First-principles data

Crystal  Space group  Case  Method  Remark  Specific surface energy [J m-2]
InN3Sc2(100) slab  #12  t_film = 4.8 Å  DFT-PBEsol  -  2.3
CGeSiSn(11-20) slab  #160  t_film = 5.6 Å  PET-OMAD-S (machine-learned potential)  -  1.2
AgClLi3P(11-20) slab  #160  t_film = 7.1 Å  DFT-PBEsol  -  0.3
ordered Hf0.5Zr0.5O2(010) slab  #65  t_film = 3.5 Å  DFT-PBEsol  -  2.1
chalcopyrite MgSiN2  I-42d  (110) surface, 6.5 Å film  DFT-PBEsol  -  2.2
L12 AlFe3(111) slab  -  t_film = 4.2 Å  DFT (LDA)  doubtful: it includes the strain energy of another functional's geometry  2.5
NiW(110) slab  #123  t_film = 5.6 Å  AM05  doubtful: it includes the strain energy of another functional's geometry  3.5
CoNiPd(11-20) slab  #156  t_film = 6.5 Å  vdW-DF2  doubtful: it includes the strain energy of another functional's geometry  1.4